Computed values

Task: estimate the CCSD(T)//ωB97X-D3(BJ) result for the gas-phase ion-pair formation e⁻ + AlMe(OAc) → Al(OAc)⁺ + CH3⁻ + e⁻ (remark: not checked against measurements).
Answer: 0 K thermochemical limit for the reaction 9.73 eV

Q: What does ωB97M-V//ωB97X-D3(BJ) give for the gas-phase dissociative electron attachment e⁻ + GaMeF2 → GaF2⁻ + CH3 (remark: not checked against measurements)?
A: The 0 K thermochemical limit for the reaction is 0.39 eV.